Simulation summary

AgBGeO4 (I-4), (100) surface plane, d_slab = 4.9 Å
functional: r2SCAN
average nearest-neighbour interatomic distance: 1.630 angstrom
vertical distance between the film's topmost and bottommost nuclei: 3.699 angstrom
minimum atomic pair distance r_min: 1.436 angstrom